Computed values

crystal & space group & system & functional & theoretical E$_g$ (direct) [eV] & measured \\
\hline
Hf$_3$N$_4$ (trihafnium tetranitride) & I$\bar{4}$3d, no. 220 & - & PBE0@PBE & 3.760 & Hf3N4 (cubic (c-Hf3N4), I-43d): band gap 1.8 eV \\
AlInSc$_6$N$_8$ & Pmmm, no. 47 & +1.5% axial strain in the [100] direction & DFT-PBEsol & 0.429 & - \\
Mo2SSe2Te & P3m1 & - & LDA (VWN) & 1.354 & - \\
GaAl5P6 & Pm & on the lattice of GaAl5As6 & DFT (LDA) & 1.615 & - \\
GaInSe$_2$ & I222, no. 23 & - & DFT-HSE06 & 0.501 & - \\
H2TeO4 & P212121 & on the lattice of H2SeO4 & HSE06@PBE & 3.511 & - \\
SnSi$_3$C$_4$ & P$\bar{4}$3m, no. 215 & -3.6% axial strain in the [111] direction & HSE06@PBE & 2.336 & - \\
LiOH (anhydrous lithium hydroxide) & P4/nmm, no. 129 & under biaxial strain of +2% in the (001) plane, other dimensions fixed & HSE06@PBE & 6.075 & - \\